## Lu<sub>2</sub>O<sub>2</sub>S (lutetium oxysulphide) in P-3m1
r2SCAN results
static dielectric constant: 13.7

## Ba2BiInSe5 in Cmc21
r2SCAN+rVV10 results
static dielectric constant: 22.5

## RbCrSnS<sub>4</sub> in Pm
r2SCAN+rVV10, with PBEsol+U's ε∞ results
static dielectric constant: 10.1

## Sc3Ga5O12 in Ia-3d
r2SCAN results
static dielectric constant: 21.4

## Ga3SiCN3 in Pm
r2SCAN+rVV10 results
static dielectric constant: 10.0

## Li2SrGeTe4 in I-42m
r2SCAN results
static dielectric constant: 11.5

## scheelite-type yttrium chromate(V)
r2SCAN+U, with HSE06's ε∞ results
static dielectric constant: 16.0

## ZrSnO<sub>4</sub> in Cmmm
PBE0 results
static dielectric constant: 17.8

## Cu<sub>3</sub>AsS<sub>4</sub> in P-43m
HSE06 results
static dielectric constant: 10.2

## Ba<sub>2</sub>CaTeO<sub>6</sub> in Fm-3m
r2SCANh results
static dielectric constant: 16.5

## CuHgMn<sub>2</sub>O<sub>6</sub> in C2/m
r2SCAN+U, with HSE06's ε∞ results
static dielectric constant: 9.4

## NaBiTe<sub>2</sub> in Fd-3m
r2SCAN+rVV10 results
static dielectric constant: 45.5

## Cu<sub>2</sub>Ga<sub>2</sub>Se<sub>3</sub>S in C2
r2SCAN results
static dielectric constant: 11.3

## SrZn<sub>2</sub>O<sub>3</sub> in Immm
r2SCANh results
static dielectric constant: 20.4

## KNaMg<sub>2</sub>Si<sub>4</sub>O<sub>10</sub>F<sub>2</sub> in C2/m
r2SCAN results
static dielectric constant: 6.2

## Cd<sub>2</sub>SeS in P3m1
HSEsol results
static dielectric constant: 8.9